Computed values

crystal & space group & system & method & remark & result \\
\hline
tetragonal (P42/nmc) ZrO2 with Pr on 6.25% of the cation sites and compensating vacancies on 1.56% of the O sites & - & stress-free, one quasi-random Zr30Pr2O63 cell & r²SCAN & the same calculation in r2SCAN+rVV10 missed its lab check & average clamped static dielectric constant 57.9; smallest eigenvalue of the static ε$_{r}$ tensor at zero strain change 20.4; intermediate principal value of the clamped static dielectric tensor 72.1; maximum principal static dielectric constant, strain-clamped 81.1 \\
Cl/Ge(111) & - & reaction SiH3(g) + Cl* → SiH3Cl(g) (abstraction by a radical) at a surface Ge atom, A = 1.25 nm² per surface cell & HSE06-D3(BJ)//r2SCAN+rVV10 with a CCSD(T) cluster correction & r2SCAN+rVV10 missed its lab check on barriers; its electronic state is in doubt & reverse barrier from the adsorbed products 1.53 eV; overall kinetic barrier for reaction and desorption (largest cumulative climb between any state and a later one) 0.36 eV \\
OH⁻-mediated B–O bond scission in the B$_{2}$O$_{3}$ model cluster B(OH)$_{2}$-OB(OH)$_{2}$ in water & - & 3 extra explicit H2O, [etchant] = 1 M, associative pathway & PBE0-D3(BJ)/SMD//B3LYP-D4 & this method missed its lab check & Gibbs free energy barrier at 25 °C (largest rise from the reactants or any preceding minimum) 42.6 kJ/mol; decadic logarithm of the Eyring–Polanyi rate per bond in s⁻¹ at 25 °C with etchant at 1 mol dm⁻³ 5.3 \\
the Σ53 (6-41)[11-2] symmetric tilt grain boundary in CsCl-type RhAl & - & - & PBEsol + Landauer transport & the same calculation in r2SCAN missed its lab check on pure metals' clean boundaries & specific resistance (resistance × area) 3.35 fΩ m²; mean electron reflection probability 59.2 %; Landauer–Büttiker conductance per unit area 0.1770 ×10¹⁵ S/m² \\
β-Ga$_{2}$O$_{3}$ & C2/m & indium replacing gallium, charge 0, on the Ga site with 6 O at 1.94 to 2.07 Å, atom: O with 2 Ga at 1.82 Å and 1 In at 2.07 Å, 2.1 Å from the defect & r2SCAN ΔSCF & such values missed their lab check & O 1s BE shift referenced to the same crystallographic site in the pristine host -0.13 eV; O 1s core-level binding energy shift relative to the average over O sites in the perfect crystal 0.00 eV; initial-state component of the oxygen 1s XPS chemical shift, referenced to the same crystallographic site in the defect-free host -0.13 eV; screening contribution to the O 1s binding-energy shift with respect to the corresponding site in the pristine crystal 0.00 eV \\
WSi$_{2}$ & - & [1$\bar{1}$1]-oriented step edge on the (110) face, C11b structure, unreconstructed, one layer high, from the vicinal (2 1 -1) surface with terraces 5.9 Å wide, third lowest-energy edge termination in PBEsol at midway chemical potentials, whose least coordinated atom is W with 5 neighbours, with 1 fewer Si atom per period than the crystal and its terraces would have, for the W atom with 8 neighbours within 3.13 Å & GGA-PBEsol & - & displacement u$_{⊥}$ from the bulk lattice site (normal to the vicinal plane, positive outwards) -0.07 Å; average change from bulk in the lengths of bonds to neighboring atoms -0.9 %; occupied d-band center relative to the Fermi level -2.42 eV \\
gas-phase reaction GeH3(OtBu) → GeH3 + OtBu & - & - & a collision-limit estimate on r2SCAN-D4//PBE0-D3(BJ) & not checked against measurements & upper bound on log10(k∞/s⁻¹) at 200 °C -18.8; upper bound on log10(k∞/s⁻¹) at 300 °C -12.3; upper bound on log10(k∞/s⁻¹) at 400 °C -7.8 \\
amorphous ZrSiO4 & - & reaction Zr-O + H2O → Zr-OH + H-O of one molecule with one Zr-O bond, at one 1.99 Å bond picked as typical, with the attacked Zr bonded to 8 O, and the leaving O to 1 Si and 1 Zr at an angle of 160° to the bond & PBE0-D3(BJ) on r2SCAN+rVV10 geometries & a learned potential made the glass; the attacked bond doesn't fully break; a higher saddle may lie on the way & computed Γ-point band gap of the cell at the transition state 5.68 eV \\
isolated B⁰–Co⁰ atom pair & - & vs. E$_{cm}$, classical scattering on the repulsive part of V(r), lowest state found & scalar-relativistic ωB97M-V & not checked against measurements & elastic momentum-transfer cross section Q$_{m}$ at 100 eV 1.70 Å²; elastic momentum-transfer cross section Q$_{m}$ at 300 eV 0.984 Å²; elastic momentum-transfer cross section Q$_{m}$ at 1000 eV 0.436 Å²; elastic momentum-transfer cross section Q$_{m}$ at 3000 eV 0.177 Å² \\
amorphous HfO$_{2}$ with 6.7×10¹⁴ OH/cm² & - & reaction HfCl4 → HfCl3* + Cl* at a full inhibitor layer of trimethoxy(phenyl)silane (bound by SiPh(OMe)3 + H* → SiC8H11O2* + CH4O; 2.5 per nm²), 1.19 nm² supercell, gas pressure 10 Pa & transition-state theory on ωB97M-V//r2SCAN+rVV10 & not checked against measurements; an unconfirmed saddle; one patch of a glass that a learned potential made; the product can fall back, so it assumes a further step that takes 1 s; with estimated vibrations & log10 of the site-normalized net reaction rate in s⁻¹ at 150 °C, with competing channels neglected -16.5; log10 of the site-normalized net reaction rate in s⁻¹ at 250 °C, with competing channels neglected -15.9; log10 of the site-normalized net reaction rate in s⁻¹ at 350 °C, with competing channels neglected -15.5 \\
ferroelectric LiNbO$_{3}$ & - & interstitial zinc, each chemical potential set to the energy per atom of the pure element & rev-vdW-DF2 with HSE06 band edges & a lower state may be missing; the guest may have taken a host atom's site; not checked against measurements & E$_{form}$ (E$_{F}$ at midgap) -1.15 eV; most stable charge state with the Fermi level at midgap 2 e \\
Nb & Im-3m & jump of one solute Co atom into a neighboring Nb vacancy, 2.86 Å jump with fractional vector 0.5, 0.5, 0.5 & RPBE + a wind-force scattering model & the same calculation in r2SCAN missed its lab check; its sign is often wrong in transition metals & electromigration wind-force coefficient K, Z*$_{wind}$ × ρ, with j parallel to the jump vector (negative = force in the direction of electron flow) 78 uOhm cm \\
Me-amd/CoSi(100) (Co/Si-terminated) & - & 1.56 nm² cell, Me-amd: N,N'-dimethylacetamidinate & rev-vdW-DF2 & not checked against measurements; a forced packing, past saturation & average formation energy per adsorbate at a coverage of 5.1 nm⁻², relative to gas-phase CH$_{4}$, NH$_{3}$ and H$_{2}$ 4.56 eV \\
Ge-doped zinc-blende AlN (6.25% of cation sites) with 2.08% compensating cation vacancies & - & fully relaxed Al$_{44}$Ge$_{3}$N$_{48}$ supercell, one special quasi-random structure & r²SCAN & not checked against measurements & energy referenced to the wurtzite polymorph 49.3 meV per formula unit \\
InGaZnO$_{4}$ in the amorphous state & - & O atom (bonded to 2 In, 1 Ga and 1 Zn; 2.77 Å from the defect) at an O vacancy (charge 0; the missing O was bonded to 3 In and 1 Zn; nearest metals Zn at 1.6 Å, In at 1.6 Å, In at 2.3 Å, In at 2.5 Å and Ga at 3.6 Å) & LAK on r2SCAN geometries & such values missed their lab check; a learned potential made the glass & NQCC C_Q for ¹⁷O 2.62 MHz \\
beta-brass (CuZn) & Pm$\bar{3}$m & (111) surface orientation, in-plane transport direction orthogonal to [10$\bar{1}$], no grain boundaries, purely diffuse surface scattering & r2SCAN + a Boltzmann size-effect model & not checked against measurements; its bulk resistivity comes from a calculation that missed its lab check & resistivity of a 5 nm wide square wire at 295 K 17.0 uOhm cm; resistivity of a 10 nm wide square wire at 295 K 10.5 uOhm cm; resistivity of a 20 nm wide square wire at 295 K 7.14 uOhm cm \\
H_i defect in amorphous In-Ga-Zn oxide, cation ratio In:Ga:Zn = 2:3:1 & - & 174-atom supercell, sample 8 & r2SCAN + transition-state theory & a learned potential made the glass; the activation energy is too high, to judge by measurements & log10 D (cm²/s) at 100 °C, q = +1 -17.7; log10 D (cm²/s) at 200 °C, q = +1 -14.3; log10 D (cm²/s) at 300 °C, q = +1 -12.2; log10 D (cm²/s) at 400 °C, q = +1 -10.6 \\
NiCl$_{2}$(10$\bar{1}$4) slab & - & reaction Ni* + TMEDA(g) → Ni(TMEDA)* (TMEDA = tetramethylethylenediamine) at a top Ni atom (originally bonded to 5 Cl), surface area of 1.44 nm² per cell & r2SCAN+rVV10 & not checked against measurements & reaction energy ΔE for taking up the ligand -1.88 eV \\
oxygen vacancy (V_O) in amorphous indium zinc oxide with In:Zn = 1:3 & - & 153-atom model no. 4, E$_{F}$ = E$_{CBM}$, chemical potential from ½O$_{2}$ & HSE06 (relaxed in HSE06) & a learned potential made the glass; not checked against measurements & E$_{f}$ + E$_{m}$ (lowest formation energy, long-range migration barrier), q = +2 3.28 eV \\
gaseous NiF2 & - & name: nickel difluoride & ωB97M-V without VV10//ωB97X-D3(BJ) & - & dipole moment 0.00 D \\
structurally rearranged model of a-Si$_{3}$N$_{4}$ with F and NH species & - & one impact of a neutral 25 eV Ar atom, incidence along the surface normal, impact parameter 0.33 Å with respect to H at 1.0 Å depth and 0.78 Å with respect to N at 1.8 Å depth, surface temperature 0 K, depth counted downward from the top host atom & r2SCAN molecular dynamics & the total energy wasn't well conserved; one trajectory, not a mean; a learned potential made the glass & instantaneous slab kinetic energy (t = 1.2 fs) 0.00 eV; instantaneous slab kinetic energy (t = 7.1 fs) 0.00 eV; instantaneous slab kinetic energy (t = 13 fs) 0.03 eV; instantaneous slab kinetic energy (t = 19.1 fs) 1.28 eV; instantaneous slab kinetic energy (t = 23.4 fs) 3.66 eV; instantaneous slab kinetic energy (t = 26.9 fs) 6.09 eV \\
clean cobalt (0001) surface & - & reaction HfCl4 → HfCl3* + Cl* at a full inhibitor layer of aniline (bound by aniline → C6H6N* + ½ H2; 2.0 per nm²), less one molecule per cell,, A = 1.47 nm² per cell & r2SCAN+rVV10 & an unconfirmed saddle & Bader charge on the reacting Hf atom in the transition state 2.04 e; Bader charge on the reacting Cl atom in the transition state -0.64 e \\
a parallel bilayer of ZrSe2 on GaSe midway between AbbA BcA and AbbA CaB stacking & - & sites lettered from the bottom, anions in capitals, strained to a common lattice & HSE06-D3(BJ) on r2SCAN+rVV10 geometries & not checked against measurements; sensitive to the layer spacing, which this method didn't relax & total energy with respect to AbbA BcA stacking 30.62 meV per unit cell \\
O$_{2}$* → 2 O* on CH$_{2}$CHCH$_{2}$-precovered Ir(111) (2.9 CH$_{2}$CHCH$_{2}$/nm²) & - & in-plane cell area 1.03 nm² & r2SCAN+rVV10//rev-vdW-DF2 & the same calculation in rev-vdW-DF2 missed its lab check on clean surfaces' barriers & activation energy (E$_{a}$) relative to the adsorbed reactant state 0.15 eV; transition-state energy relative to the separately adsorbed products 2.68 eV; E$_{TS}$(covered) − E$_{TS}$(clean), both relative to the gas phase -0.35 eV \\
SiH2(NHtBu)2 adsorbed on α-cristobalite SiO2(101) with 4.9 Si-CH3 per nm² & - & molecular adsorption, coverage 0.61 nm⁻² & r2SCAN+rVV10 & not checked against measurements & adsorption energy (negative if bound) -0.51 eV \\
In$_{2}$O$_{3}$ in the amorphous state & - & In atom (bonded to 5 O; 3.22 Å from the defect) at interstitial H (charge -1; as a hydroxyl; nearest metals In at 2.6 Å, In at 2.6 Å, In at 2.8 Å, In at 2.9 Å and In at 3.0 Å) & r²SCAN & such values missed their lab check, which had only other elements; a learned potential made the glass; it may ionize in a larger cell; metals trap two of the electrons, and in HSE06 such forms are almost never as stable as charge +1; includes a lasting rearrangement of the glass & ¹¹⁵In nuclear quadrupole coupling constant (C_Q) 286 MHz; EFG asymmetry parameter η 0.26 \\
clean molybdenum (110) surface & - & reaction MoOCl4 → MoOCl3* + Cl* at a full inhibitor layer of butanal (bound by butanal → C4H7O* + ½ H2; 5.9 per nm²), less one molecule per cell,, 1.54 nm² supercell, gas pressure 10 Pa & transition-state theory on rev-vdW-DF2//r2SCAN+rVV10 & not checked against measurements; from a constrained structure, not a true saddle; the adsorbed precursor is ionized, so this holds only at about one per cell; the rate leaves out the wait in a deeper state, so may be far too fast; the top may be a constrained point on the way into the layer; with estimated vibrations & log k (base 10, k in s⁻¹) for the surface reaction from the adsorbed state at 400 °C 6.3 \\
reactant complex of the gas-phase ligand exchange Ru(CH3)Cp(CO)2 + AlH3 → RuHCp(CO)2 + AlH2(CH3) & - & multiplicity: singlet & PBE0-D3(BJ)//ωB97X-D3(BJ) & not checked against measurements & enthalpy at 298 K with respect to the infinitely separated reactants -28.9 kJ/mol \\
a single Cu adatom on Ta(110) with Sb in a quarter of its top layer & - & - & RPBE & not checked against measurements; probably depends on the cell's size; the added element's arrangement is assumed & ΔE$_{hop}$, easy direction 0.561 eV \\
single Pd atom on unsupported pristine trigonal-prismatic (1H) monolayer MoS$_{2}$ at 4% equibiaxial tensile strain & - & - & RPBE on r2SCAN+rVV10 geometries & not checked against measurements; assumes that the spin changes freely & E$_{b}$ for penetration through the sheet, from the landing site 3.46 eV \\
gas-phase electron-impact dissociative ionization e + RuO$_{2}$(OH)$_{2}$ → RuO(OH)$_{2}$⁺ + O + 2e & - & - & r2SCAN-D4//ωB97X-D3(BJ) & not checked against measurements & thermochemical onset at 0 K 13.61 eV \\
amorphous In-Ga-Zn oxide (In:Ga:Zn = 1:1:4) & - & Ga atom (bonded to 4 O; 3.26 Å from the defect) at interstitial H (charge -1; as H on metal; nearest metals In at 1.8 Å, Ga at 2.4 Å, Zn at 2.6 Å, Zn at 2.7 Å and Ga at 3.3 Å) & HSE06 on r2SCAN geometries & such values missed their lab check; a learned potential made the glass; usually not the lowest form at this charge & ⁷¹Ga quadrupole coupling constant (C_Q) 14.2 MHz \\